DFT results

## Mn2O3 in Ibca, No. 73
r2SCAN results
density: 5.05 g/cm³
cohesive energy: 5.07 eV/atom
experimental value: Mn2O3 (bixbyite, Ia-3): density = 5.1 g/cm³; Mn2O3 (phase not stated): cohesive energy = 4.76 eV per atom

## Ga2Mg2S3Te2 in P-3m1, No. 164
r2SCAN+rVV10 results
density: 4.16 g/cm³
energy above competing phases: 22 meV/atom
cohesive energy: 3.69 eV/atom